Simulation summary

Compound, Symmetry, System, Method, Remark, Result
4H-SiC, P63mc, "Cu on Si's site, on the hexagonal site of Si, net spin 2 μB at charge +1 and 3 μB at charge 0", r2SCAN + one-dimensional multiphonon theory with HSE06 coupling, "the spin is unsure; one charge would lose its carrier to a band; such values missed their lab check badly, and real capture can be far faster", direct multiphonon capture cross-section at 300 K (hole capture at charge 0) 1.7e-15 cm²
monoclinic IGZO, "P2/m, no. 10", "W–Hf complex (W_{In}–Hf_{In}), ordered cations, on the In site with 6 O neighbours (mean 2.19 Å) and the In site with 6 O neighbours (mean 2.19 Å), spin 1 μB at q = +3 and 2 μB at q = +2, metastable configuration at q = +3", HISS + one-dimensional multiphonon theory with HSE06 coupling, "the pair isn't bound at some charges; from an extrapolated curve; other routes probably dominate; such values missed their lab check badly, and real capture can be far faster", direct multiphonon capture cross-section at 300 K (electron capture at charge +3) 1.2e-15 cm²